DFT results

| Compound | Symmetry | Theory | Result |
|---|---|---|---|
| PdAuNiIn | Pmmm | PBEsol | K_0 168 GPa |
| Y2IrRh | Fm-3m | vdW-DF-cx | density of states N(E) averaged over approximately E_F ± 0.2 eV 0.431 states/eV per atom; average Fermi velocity 4.585 10⁵ m/s |
| Mg2CdZn2O5 | Imm2 | PET-OMat-S (machine-learned potential) | VRH shear modulus G 37.95 GPa; VRH Young's modulus 102.5 GPa; Poisson's ratio ν_H in the Hill approximation 0.350; longitudinal wave velocity of the polycrystalline aggregate 5.921 km s⁻¹; v_t (polycrystal) 2.844 km s⁻¹; Debye temperature from elastic constants 403.2 K |
| InGa3As2SbP | Pm | PET-MAD-S 1.6 (machine-learned potential) | mean atomic volume 25.1 Å³/atom |